Simulation summary

crystal	functional	energy difference ΔE with respect to the starting configuration [eV]
Si: the Si(001) surface with 1 As, 1 P and 3 H added, structure 93a416	PBEsol	-3.85